Calculated properties

With r²SCAN+U shifted to the HSE06 gap, we obtain for monoclinic Co2 O14 P4 Si1 (C2/c) a refractive index at 589 nm (at 15° from c) of 1.62, a refractive index at 589 nm (at 28° from a) of 1.64 and a refractive index at 589 nm (along b) of 1.65.
With r²SCAN+U, we obtain for rhombohedral Cr1 In3 Na3 O8 (R-3m) an electrons per atom (filled shells, O 2p) of 5.0 and a band centre from the valence band top (filled shells, O 2p) of -2.16 eV.
With r²SCAN+U, we obtain for orthorhombic Cu1 Li1 O4 Sb1 (Imma) a magnetic moment of 0.1 μB per atom.
With r²SCAN, we obtain for orthorhombic Ca3 Ga3 Ir2 (Pnma) a mean Bader basin volume (Ca) of 14.7 Å³, a mean Bader basin volume (Ir) of 30.8 Å³ and a mean Bader basin volume (Ga) of 22.7 Å³.
With r²SCAN, we obtain for tetragonal Ge1 La1 Sc1 (I4/mmm) (remark: metallic, and in good metals electrons carry most of the heat) a bulk over shear modulus of 1.50, a longitudinal sound speed of 4.73 km/s, a transverse sound speed of 2.81 km/s, a mean sound speed of 3.11 km/s, a Debye temperature of 312 K and a minimum lattice thermal conductivity of 0.65 W/(m K).
Calculations on monoclinic Cr1 Cu1 S4 Ti1 (Cm) with HSE yield a calculated band gap of 0.6 eV.
Calculations on orthorhombic B1 O4 Sr1 Y1 (Pnma) with r²SCAN yield an electrons per atom (filled shells, Y 4d) of 1.2, a band centre from the valence band top (filled shells, Y 4d) of -2.02 eV, an electrons per atom (filled shells, B 2p) of 1.0, a band centre from the valence band top (filled shells, B 2p) of -4.04 eV, an electrons per atom (filled shells, O 2p) of 5.0 and a band centre from the valence band top (filled shells, O 2p) of -2.01 eV.
With r²SCAN, we obtain for Y2Pt6Si (C2/m) a mean Bader basin volume (Y) of 13.7 Å³, a mean Bader basin volume (Pt) of 20.6 Å³ and a mean Bader basin volume (Si) of 8.2 Å³.
With r²SCAN, we obtain for monoclinic Hf2 Na3 Pa1 S6 (C2/m) a sizes of spin moments (with spin-orbit coupling, Pa) of 0.67 μB and a sizes of spin moments (with spin-orbit coupling, Hf) of 0.20 μB.
With r²SCAN+rVV10, we obtain for triclinic C₁₃H₂₀Br₂O₅ (P1) a distance to the next valence band of 0.25 eV.
With r²SCAN, we obtain for Gd2WO6 (P212121) an elastic constant (C44) of 58.0 GPa, an elastic constant (C55) of 59.3 GPa and an elastic constant (C66) of 66.5 GPa.
Calculations on orthorhombic In2 La7 Pt2 (Imm2) with r²SCAN yield an electrons per atom (filled shells, In 5s) of 1.3, a band centre from the Fermi level (filled shells, In 5s) of -5.20 eV, an electrons per atom (filled shells, In 5p) of 2.1 and a band centre from the Fermi level (filled shells, In 5p) of -1.14 eV.
With r²SCAN+rVV10, we obtain for RbScGeSe3 (P21/m) a gap slope with pressure of 11.3 meV/GPa, a calculated gap slope with log volume of -0.33 eV, a calculated least direct gap slope with log volume of -0.59 eV and a hydrostatic bulk modulus of 29.2 GPa.
With r²SCAN, we obtain for triclinic Pd1 Rh2 Sr8 (P-1) a magnetic moment of 0.1 μB per atom.
With r²SCAN+rVV10, we obtain for C21H14F2O2 (P-1) a volume of 10 Å³ per atom.
With r²SCAN, we obtain for monoclinic As4 Ca3 Cu2 Fe2 (P2/c) a log moment slope with log volume of 0.34 and a hydrostatic bulk modulus of 69.7 GPa.
Calculations on ScV2Pd9 (P4/mmm) with r²SCAN yield a mean Bader basin volume (Sc) of 9.8 Å³, a mean Bader basin volume (V) of 10.2 Å³ and a mean Bader basin volume (Pd) of 16.6 Å³.
Calculations on triclinic Ca4 Mn3 O12 Sb1 (P-1) with r²SCAN+U yield a bulk modulus of 176 GPa.
With r²SCAN, we obtain for monoclinic C2 Mo1 Ti2 (C2/m) an elastic constant (C46) of -9.5 GPa.
With r²SCAN+U, we obtain for monoclinic Cs2 F7 Mo1 (C2/c) a volume of 19 Å³ per atom.
Calculations on tetragonal La2 Ni3 Pd1 Si4 (P-4m2) with r²SCAN yield a reflectance (450 nm) of 42 %, a reflectance (550 nm) of 45 %, a reflectance (633 nm) of 46 % and a reflectance (650 nm) of 47 %.
With r²SCAN+U, we obtain for monoclinic Co1 Li2 O3 (C2/m) a volume of 8 Å³ per atom.
Calculations on BiNiO3 (P21/m) with r²SCAN+U yield a gap slope with pressure of -0.8 meV/GPa, a calculated gap slope with log volume of 0.13 eV, a calculated least direct gap slope with log volume of 0.12 eV, a log moment slope with log volume of 0.13 and a hydrostatic bulk modulus of 149 GPa.
With r²SCAN, we obtain for triclinic TlPO₄·H₂O (P-1) a formation energy of -1.5 eV per atom.